Computed values

At the r2SCAN level, CdZnSe2 (I-42d) shows a bulk modulus of 58 GPa.
According to r2SCAN, BiCu₃S₄ (Pmn2₁) has a bulk modulus of 74 GPa.
At the r2SCAN level, Cu16CdFe7Sn8Se32 (I-42m) shows a bulk modulus of 63 GPa.
According to r2SCAN+rVV10, AgCd₈Zn₇Sn₁₆Sb₃₂ (P4̄) has a bulk modulus of 47 GPa.
At the r2SCAN level, Sr₂Ag₃ (Cmcm) shows a bulk modulus of 35 GPa.
According to r2SCAN, Mo₆GaGe (Pm3̄) has a bulk modulus of 248 GPa.
At the r2SCAN+rVV10 level, BaHfN₂ (P4/nmm) shows a bulk modulus of 116 GPa.
At the r2SCAN level, La₃Rh₂ (R3̄) shows a bulk modulus of 59 GPa.
At the r2SCAN level, Ba₃ZnB₅O₁₀(PO₄) (Pmn2₁) shows a bulk modulus of 81 GPa.
According to r2SCAN, Sr₇Au₅ (C2/m) has a bulk modulus of 30 GPa.
According to r2SCAN+rVV10, In₃AsS₃ (Cm) has a bulk modulus of 32 GPa.
According to r2SCAN, DyNi₄As₂ (P4₂/mnm) has a bulk modulus of 162 GPa.